DFT results

| compound | space group | system | theory | result |
|---|---|---|---|---|
| InSnSb | No. 156 | under uniaxial strain of -1.5% in the [0001] direction | OFR2 | density of states within about 0.2 eV of the Fermi level 0.399 states/eV per atom; energy relative to the unstrained cell 0.087 meV/atom; uniaxial stress, positive in tension -0.659 GPa |
| D019 TiAl₃ | - | - | PET-OMAD-S (machine-learned potential) | volume 15 Å³/atom |